Simulation summary

- low-density amorphous InGaZnO4 (5.53 g/cm³), O atom (neighbours Ga at 1.87 Å (which has 4 O), Zn at 1.89 Å (4 O), In at 2.06 Å (5 O); 3.23 Å from the defect) at an O vacancy (charge 0; the missing O was bonded to 1 Ga and 3 Zn; nearest metals Zn at 1.7 Å, Ga at 1.8 Å, Zn at 2.2 Å, Zn at 3.3 Å and Zn at 3.5 Å): HSE06 ΔSCF on r²SCAN geometries (remark: not checked against measurements; a learned potential made the glass) O 1s chemical shift in binding energy, referenced to the average of all O sites in the defect-free film -0.78 eV